HSE06 hybrid DFT predicts that Ca3Mo2O7 (space group Cc, #9) has a computed lowest direct bandgap of 1.71 eV.

r2SCAN+rVV10 gives C10H23NOZn (space group P-1, #2) an E_form of -0.21 eV atom⁻¹.

r2SCAN+rVV10 gives W2TeSe3 (space group Pm, #6) an elastic tensor component C11 of 200 GPa, an elastic tensor component C12 of 45.9 GPa, an elastic tensor component C13 of 16.1 GPa, an elastic tensor component C22 of 173 GPa, an elastic tensor component C23 of 15.8 GPa and an elastic tensor component C33 of 30.5 GPa.

r2SCAN+U gives NiCo(PO4)2 (space group P21/m, #11) a nickel 3d occupation number per atom of 8.0, a centroid of the occupied Ni 3d PDOS (E_VBM = 0) of -3.24 eV, a cobalt 3d occupation number per atom of 6.8, a centroid of the occupied Co 3d PDOS (E_VBM = 0) of -4.71 eV, a phosphorus 3p occupation number per atom of 1.0 and a centroid of the occupied P 3p PDOS (E_VBM = 0) of -5.15 eV.

r2SCAN meta-GGA gives Mg2HfNbN4 (space group P2/m, #10) an average net Bader charge per Mg atom of 1.73 e, an average net Bader charge per Hf atom of 2.30 e, an average net Bader charge per Nb atom of 2.17 e and an average net Bader charge per N atom of -1.98 e.

r2SCAN meta-GGA predicts that MnFeIrAl (space group F-43m) has a partial DOS of Mn 3d states at E_F per eV and Mn atom of 0.33, a partial DOS of Fe 3d states at E_F per eV and Fe atom of 0.65, a partial DOS of Ir 5d states at E_F per eV and Ir atom of 0.35 and a partial DOS of Al 3p states at E_F per eV and Al atom of 0.23.

r2SCAN+U predicts that Sr2FeSbO6 (space group Fm-3m) has an energy above hull (E_hull) of 8 meV atom⁻¹, a ρ_calc of 5.96 g/cc and a spin-orbit-corrected formation energy per atom of -2.452 eV atom⁻¹.

r2SCAN meta-GGA gives Nb5Ga (space group Cmmm) an elastic tensor component C44 of 57.8 GPa, an elastic tensor component C55 of 82.6 GPa and an elastic tensor component C66 of 44.1 GPa.

r2SCAN meta-GGA predicts that BaAg2Bi2O6 (space group C2/m, #12) has a bismuth 6p occupation number per atom of 1.2, a centre of gravity of the occupied Bi 6p states with respect to the Fermi energy of -4.74 eV, an oxygen 2p occupation number per atom of 5.0 and a centre of gravity of the occupied O 2p states with respect to the Fermi energy of -3.26 eV.

r2SCAN+rVV10 shifted to the HSE06 gap predicts that C17H17NO (space group P21, #4) has a direct optical absorption onset E_onset at 1 μm⁻¹ of 3.70 eV, a computed E_onset − E_g of 0.02 eV, a direct optical absorption onset E_onset at 10 μm⁻¹ of 3.87 eV, a direct contribution to the absorption coefficient at 589 nm of 0.00 per μm and a η_max of an ideal 0.5 μm thick solar cell (direct transitions only) of 0.5 %.

r2SCAN meta-GGA gives Mg2IrBi (space group P4/mmm, #123) a DOS at the Fermi level of 0.33 per eV per atom.

r2SCAN+rVV10 shifted to the HSE06 gap predicts that K3Sc3US8 (space group R-3m) has a computed E_onset − E_g of 0.02 eV, a direct optical absorption onset E_onset at 10 μm⁻¹ of 4.31 eV, a direct contribution to the absorption coefficient at 589 nm of 0.00 per μm and a η_max of an ideal 0.5 μm thick solar cell (direct transitions only) of 13.1 %.

r2SCAN+rVV10 predicts that C7H6BNO3 (space group P21/c, #14) has an electron density-of-states effective mass of 8.9 m_e, a N_C (300 K) of 6.7e+20 cm⁻³, a splitting between the lowest and second-lowest conduction bands of 0.00 eV, a hole mass of 25 m_e, a hole density-of-states effective mass of 19 m_e and a valence-band effective DOS at room temperature of 2.1e+21 cm⁻³.

r2SCAN meta-GGA predicts that MgV2Rh9 (space group P4/mmm, #123) has a volume per atom of 13.7 A^3/atom.

r2SCAN meta-GGA gives ThCr2Si2-type PrNi2As2 (space group I4/mmm) a praseodymium 5d occupation number per atom of 2.4, a centre of gravity of the occupied Pr 5d states with respect to the Fermi energy of -3.04 eV, a nickel 3d occupation number per atom of 8.9, a centre of gravity of the occupied Ni 3d states with respect to the Fermi energy of -2.11 eV, an arsenic 4s occupation number per atom of 1.6 and a centre of gravity of the occupied As 4s states with respect to the Fermi energy of -12.21 eV.

HSE06 hybrid DFT gives AgBi2F8 (space group C2/m, #12) a computed lowest direct bandgap of 1.92 eV and a computed band gap with SOC of 1.74 eV.

r2SCAN meta-GGA predicts that AgAu2 (space group I41/amd, #141) has a zz component of the Ag electric-field-gradient tensor in its principal axis system of -1.39 ×10²¹ V/m² and an asymmetry parameter of the electric field gradient at Ag of 0.20.

r2SCAN meta-GGA predicts that hexagonal LiBH4 (space group P63mc) has a valence-band separation E_v1 − E_v2 of 0.00 eV.

r2SCAN meta-GGA predicts that Sc3AgGa5 (space group P-62m, #189) has a plasma frequency ω_p of 3.07 eV, an rms band velocity at the Fermi level of 3.57 ×10⁵ m/s, a ρλ of 20.1 ×10⁻¹⁶ Ω m², a minimum plasma frequency of 2.91 eV, a maximum plasma energy ħω_p of 3.14 eV and a ρ × λ (best axis) of 19.2 ×10⁻¹⁶ Ω m².

r2SCAN+rVV10 gives K2InSb (space group Pbcm, #57) a magnitude of C_Q(Sb) of 256 MHz and a frequency of the uppermost Sb NQR line of 75.1 MHz.

r2SCAN meta-GGA gives LiCm2OsO6 (space group P21/c, #14) a M_tot of 11 μB per formula unit and a saturation magnetic polarisation J_s of 1.07 T.

r2SCAN meta-GGA predicts that YNiAu (space group C2/m) has a G of 32.9 GPa, an elastic modulus (E) of 89.9 GPa, a Poisson's ratio of 0.37, a ρ_calc of 10.2 g/cc, a modulus of hydrostatic compression of 110 GPa and a universal anisotropy index A^U of 0.48.

r2SCAN meta-GGA predicts that La3Ag4Sn4 (space group Immm, #71) has a mean atoms-in-molecules (AIM) basin volume for La of 24.1 Å3, a mean atoms-in-molecules (AIM) basin volume for Ag of 22.4 Å3 and a mean atoms-in-molecules (AIM) basin volume for Sn of 29.3 Å3.

r2SCAN meta-GGA gives TaNb12Rh3 (space group Pmmm, #47) a C_abs/V of a small sphere in water (400–700 nm) of 9.9 μm²/μm³ and a C_abs/V of a small sphere in water (700–1350 nm) of 2.7 μm²/μm³.